Compound; Symmetry; Case; Method; Enthalpy of solution of Mg substituting for Ti [eV]; Solution energy of Mg on the Ti site at saturation [eV]; Relaxation volume of Mg on the Ti site [Å^3]
Al2Ti5N3; R-3m, rhombohedral; dilute Mg dopant; DFT (r2SCAN); 0.94; 0.94; 1.0